Computed values

- InGaZnO4 in the amorphous state, O atom (bonded to 1 In, 1 Ga and 1 Zn; 2.89 Å from the defect) at interstitial H (charge +1; as a hydroxyl; nearest metals Ga at 2.3 Å, Ga at 2.4 Å, Zn at 2.6 Å, Zn at 2.6 Å and Ga at 2.9 Å): HSE06 on r²SCAN geometries (remark: such values missed their lab check; a learned potential made the glass) NQCC C_Q for ¹⁷O 4.93 MHz